Computed values

r2SCAN on r2SCAN+rVV10 geometries run on fluorinated monoclinic HfO2(001), with 7.6 bridging F per nm², Si atom (bonded to 3 C and Cl) of intact adsorbed SiMe3Cl, coverage 0.95 per nm² (remark: one of several forms of this termination; the surface is metastable, as it has a lower form; at best metastable, as a reacted form is lower) finished: ground-state partial charge on Si from Bader analysis = 2.79 e, Si Bader charge (core-hole state, incl. hole charge) = 1.88 e, increase in the adsorbate's Bader electron population with the core hole (an overestimate of the charge transfer) = 0.08
r2SCAN on r2SCAN+rVV10 geometries run on F-terminated amorphous SiO2 (4.1 F nm⁻²), surface Si atom (bonded to 4 O, and to C of the adsorbate; 2.9 Å below the adsorbate-free surface's top heavy atom) beside intact adsorbed 1,3-dimethylimidazol-2-ylidene, adsorbed at a surface density of 0.69 × 10¹⁴ per cm² (remark: one small patch, and a learned potential made the glass; the surface is metastable, as it has a lower form) finished: ground-state partial charge on Si from Bader analysis = 3.19 e, Si Bader charge (core-hole state, incl. hole charge) = 3.19 e
r²SCAN run on amorphous SiO2 capacitor with Ru(0001) electrodes and 1.1 excess O atoms per nm², added Si atom (bonded to 9 Ru at 2.48 to 2.82 Å; in the electrode's outer plane) at Si on Ru's site (in the electrode's outer plane) in a stack (remark: one small model of the interface) finished: Bader partial charge q of silicon (ground state) = 0.28 e
r2SCAN on r2SCAN+rVV10 geometries run on a-Si2N2O with 1.7 NH2/nm², 3.4 OH/nm² and 3.4 NH/nm², surface Si atom (bonded to O and 3 N, and to O of the adsorbate; 2.0 Å below the adsorbate-free surface's top heavy atom) beside intact adsorbed butanal, adsorbed at a surface density of 0.85 × 10¹⁴ per cm² (remark: one small patch, and a learned potential made the glass; the surface is metastable, as it has a lower form) finished: ground-state partial charge on Si from Bader analysis = 3.13 e, Si Bader charge (core-hole state, incl. hole charge) = 3.07 e
r²SCAN run on 4H-SiC, complex of a missing C atom and a Ge-on-Si substitution, 4H stacking, q = -2, on lattice sites C (4 × Si, d = 1.89 Å) and Si (4 × C, d = 1.89–1.90 Å) finished: atoms-in-molecules (AIM) charge of one silicon atom 1.8 Å from the defect's center = 1.83 e, average net Bader charge of 2 silicon atoms at a distance of 2.4 Å from the defect centre = 1.69 e, average net Bader charge of 3 carbon atoms at a distance of 2.5 Å from the defect centre = -2.50 e, atoms-in-molecules (AIM) charge of one silicon atom 3.0 Å from the defect's center = 2.77 e, average net Bader charge of 2 carbon atoms at a distance of 3.1 Å from the defect centre = -2.67 e, average net Bader charge of 2 carbon atoms at a distance of 3.2 Å from the defect centre = -2.71 e
r2SCAN on r2SCAN+rVV10 geometries run on clean CoSi2(111) with the surface stacking sequence Si/Co/Si, surface Si atom (bonded to 3 Co and 3 Si, and to C of the adsorbate; 0.1 Å below the adsorbate-free surface's top heavy atom) beside intact adsorbed NiCp2, adsorbed at a surface density of 0.91 × 10¹⁴ per cm² (remark: partly dissociated, with a bond stretched by over 18%) finished: ground-state partial charge on Si from Bader analysis = 0.95 e, Si Bader charge (core-hole state, incl. hole charge) = -0.07 e
r2SCAN on r2SCAN+rVV10 geometries run on (OH + H)/Si0.5Ge0.5(100) (Si–OH and Ge–H on each dimer, alternate sides of the row), surface Si atom (bonded to O, Si and Ge, and to O of the adsorbate; 1.4 Å below the adsorbate-free surface's top heavy atom) beside reacted RuO4 (split into O2Ru (on Ge and Si), O (on Si) and O (on Ge and Si)), adsorbed at a surface density of 0.82 × 10¹⁴ per cm² (remark: one random arrangement of the alloy; other products may be lower) finished: ground-state partial charge on Si from Bader analysis = 1.89 e, Si Bader charge (core-hole state, incl. hole charge) = 1.21 e
r²SCAN run on C-type Y2O3, complex of a Si-on-Y substitution and a Ge-on-Y substitution, charge 0, on the Y site with 6 O at 2.25 to 2.33 Å and the Y site with 6 O at 2.28 Å, atom: Si with 4 O at 1.65 to 1.69 Å, part of the defect finished: ground-state q_Bader(Si) = 3.18 e
r2SCAN on r2SCAN+rVV10 geometries run on β-Si3N4 (10-10) surface without adsorbates, surface Si atom (bonded to 3 N, and to O of the adsorbate; 0.3 Å above the adsorbate-free surface's top heavy atom; one of 2 alike) beside reacted acetylacetone (enol) (split into C5H7O2 (on Si) and H (on N)), adsorbed at a surface density of 0.76 × 10¹⁴ per cm² (remark: other products may be lower) finished: ground-state partial charge on Si from Bader analysis = 3.12 e, Si Bader charge (core-hole state, incl. hole charge) = 3.17 e, initial-state Si 2p3/2 CLS range over like atoms (max − min) = 0.08 eV
r2SCAN on r2SCAN+rVV10 geometries run on Pt(111) (clean surface), Si atom (in C5H16NSi2; bonded to N and 2 C, and to Pt of the surface) of reacted SiMe3(NHSiMe3) (split into C5H16NSi2 (on Pt) and CH3 (on Pt)), adsorbed at a surface density of 0.94 × 10¹⁴ per cm² (remark: other products may be lower) finished: ground-state partial charge on Si from Bader analysis = 2.65 e, Si Bader charge (core-hole state, incl. hole charge) = 1.67 e, increase in the adsorbate's Bader electron population with the core hole (an overestimate of the charge transfer) = 1.18